Computed values

With LAK on r2SCAN geometries, we obtain for an O atom (bonded to 2 In and 1 Ga; 2.64 Å from the defect) at an O vacancy holding one H (charge +1; as H on metal; the missing O was bonded to 1 In and 2 Ga; nearest metals Ga at 1.8 Å, In at 2.3 Å, Zn at 2.8 Å, Zn at 2.8 Å and Zn at 3.1 Å) in amorphous In-Ga-Zn oxide (In:Ga:Zn = 1:2:1) (remark: such values missed their lab check; a learned potential made the glass) a quadrupole coupling C_Q of ¹⁷O of 5.81 MHz.
Calculations on an O atom (bonded to 1 In, 1 Ga and 2 Zn; 3.21 Å from the defect) at an O vacancy holding one H (charge +1; as H on metal; the missing O was bonded to 2 In and 1 Ga; nearest metals In at 2.0 Å, Ga at 2.0 Å, In at 2.1 Å, Ga at 3.2 Å and Zn at 3.6 Å) in amorphous In-Ga-Zn oxide (In:Ga:Zn = 2:1:2) with DFT-r2SCAN (remark: such values missed their lab check; a learned potential made the glass; includes a lasting rearrangement of the glass) yield a quadrupole coupling C_Q of ¹⁷O of 2.43 MHz and a field-gradient asymmetry η of 0.65.
With LAK on r2SCAN geometries, we obtain for an O atom (bonded to 2 In and 1 Ga; 3.45 Å from the defect) at an O vacancy (charge +2; the missing O was bonded to 1 In and 2 Ga; nearest metals Ga at 2.2 Å, Ga at 2.3 Å, In at 2.5 Å, Ga at 2.8 Å and Ga at 3.6 Å) in amorphous In-Ga oxide (In:Ga = 1:1) (remark: such values missed their lab check; a learned potential made the glass) a quadrupole coupling C_Q of ¹⁷O of 4.24 MHz.
Calculations on an O atom (bonded to 3 In; 3.84 Å from the defect) at interstitial H (charge -1; as a hydroxyl; nearest metals Zn at 2.4 Å, Zn at 2.5 Å, Zn at 2.5 Å, Zn at 2.6 Å and In at 3.0 Å) in amorphous InZnO_x (In/Zn = 2/1) with HSE06 on r2SCAN geometries (remark: such values missed their lab check; a learned potential made the glass; it may ionize in a larger cell; metals trap two of the electrons, and in HSE06 such forms are almost never as stable as charge +1) yield a quadrupole coupling C_Q of ¹⁷O of 4.71 MHz.